DFT results

Ca2ZrSnP4 (space group P2/m); DFT (PBEsol); density of states within about 0.4 eV of the Fermi level 0.299 states/eV per atom
rhombohedral ZnCu2PdY4 (space group R-3m, #166), (11-20)-oriented surface, thickness t = 4.9 Å; HSE06 hybrid DFT (remark: doubtful: it includes the strain energy of another functional's geometry); surface energy 1.09 J/m2
orthorhombic Al4CuRuW2 (space group Pmm2, #25), Zn incorporated on the Al sublattice (next to 6 Al, 2 Cu and 4 W), 1 in every 16 substituted; r2SCAN meta-GGA; lattice constant a 2.942 Å; lattice constant b 4.345 Å; lattice constant c 8.914 Å
L12 Co3Nb; r2SCAN meta-GGA; density of states within about 0.4 eV of the Fermi level 0.857 states/eV per atom
monoclinic SnNiZr10Sb4 (space group C2, #5), neutral Ni-on-Zr antisite (6-fold site), 32-atom host supercell; r²SCAN+rVV10; density of states within about 0.4 eV of the Fermi level 0.848 states/eV per atom
triclinic W3HfC4 (space group P-1, #2), Nb incorporated on the W sublattice (site 2 of 2), 1 in every 12 substituted; r²SCAN+SOC (remark: doubtful: the cells may differ in a second way, such as a distortion that only some of them made, so their differences needn't come from the stated change); density of states within about 0.4 eV of the Fermi level 0.286 states/eV per atom
rhombohedral Al4NiCo2Rh (space group R-3m, #166), (10-10)-oriented surface, thickness t = 3.5 Å; DFT (PBEsol); surface energy 2.48 J/m2
tetragonal Ga3ZnRh4La2 (space group P-4m2, #115), neutral Rh vacancy (site 2 of 3), 30-atom supercell, elemental reference states; rev-vdW-DF2 (remark: doubtful: it includes the strain energy of another functional's geometry); formation energy 1.64 eV
cubic AgPd2Se4 (space group Fd-3m, #227), neutral Ag-on-Pd antisite, 56-atom host supercell; DFT (PBEsol); density of states within about 0.4 eV of the Fermi level 0.497 states/eV per atom
trigonal NiCo3Ru2 (space group P3m1, #156); r2SCAN meta-GGA; calculated band gap 0.00 eV
tetragonal Au2Ho (space group I4/mmm, #139), (001)-oriented surface, thickness t = 4.5 Å; PBEsol+SOC (remark: doubtful); density of states within about 0.2 eV of the Fermi level 1.370 states/eV per atom
trigonal ordered Mg0.5Cd0.5S0.5Se0.5 (space group P3m1, #156), (11-20)-oriented surface, thickness t = 8.3 Å; HSE06 hybrid DFT; mean distance to the nearest neighbour 2.480 Å; distance between the film's outermost nuclei 6.675 Å; shortest distance between two atoms 2.363 Å
trigonal CdAgLaP2 (space group P3m1, #156), Ni incorporated on the Ag sublattice, 1 in every 9 substituted; HSE06 hybrid DFT; net spin moment of the cell 1 μB; largest spin moment on one atom 0.856 μB
cubic OsLiBa2O6 (space group Fm-3m, #225); r²SCAN-L; density of states within about 0.4 eV of the Fermi level 0.563 states/eV per atom
monoclinic SnLa2CaN (space group P2/m, #10), As incorporated on the Sn sublattice, 1 in every 6 substituted; r2SCAN meta-GGA; lattice constant a 4.920 Å; lattice constant b 5.057 Å; lattice constant c 5.100 Å; mean distance from the doped site to its 12 nearest neighbours 3.534 Å; change in volume per atom -1.192 %
tetragonal ZnNi2Mn (space group I4/mmm, #139), (100)-oriented surface, thickness t = 3.7 Å; HSE12s (remark: doubtful: it includes the strain energy of another functional's geometry); surface energy 1.04 J/m2
calcite-type MnCO3; r2SCAN meta-GGA; largest spin moment on one atom 4.563 μB [observed: ordered moment 5 μB (calcite, for Mn)]
tetragonal AgCa5 (space group P4/mmm, #123), (110)-oriented surface, thickness t = 5.3 Å; r2SCAN meta-GGA; mean distance to the nearest neighbour 3.369 Å; distance between the film's outermost nuclei 2.667 Å; shortest distance between two atoms 2.977 Å
orthorhombic ordered ZrFe4Si1.5Ge0.5 (space group Amm2, #38); HSE06 hybrid DFT (remark: doubtful); energy of mixing from ZrFe4Si2 and ZrFe4Ge2 in the P42/mnm structure 0.455 meV/atom
LaCoGe2, (001) film, about 8 Å thick, with Cu for the outermost Co; DFT (PBEsol); mean distance to the nearest neighbour 2.558 Å; height between the outermost atoms 6.394 Å; distance from a replaced site to the nearest atom of the rest of the film 2.414 Å
AuAg4Al (space group Cmmm); r2SCAN meta-GGA; lattice constant a 3.919 Å; lattice constant b 12.71 Å; lattice constant c 4.064 Å
monoclinic SnMnSe4 (space group P2/m, #10), atomically thin sheet, 1-layer-thick film; r²SCAN+rVV10; cleavage energy 0.29 J/m2
HoPd2Si2 (space group I4/mmm), (100) surface, 4.1 Å film; DFT (PBEsol) (remark: doubtful); surface energy 1.39 J/m2
cubic CaSiO3 perovskite (space group Pm-3m), Co substituting for Ca, 12.5% Co; r2SCAN meta-GGA (remark: doubtful: the cell's symmetry or starting geometry may have kept it from a lower structure); calculated widest gap near the Fermi level 2.743 eV; calculated gap between filled and empty levels 1.874 eV